DFT results

3R-MoS2 (R3m), sheet, 1 layer
functional: DFT (LDA)
electron affinity χ: 4.40 eV
experiment: MoS2 (P63/mmc): electron affinity 4 eV

orthorhombic perovskite cesium lead bromide, (010) face, 7.0 Å film
functional: DFT-PBE
mean nearest-neighbour distance: 3.030 Å
film thickness (nucleus to nucleus): 6.808 Å
shortest interatomic contact: 2.741 Å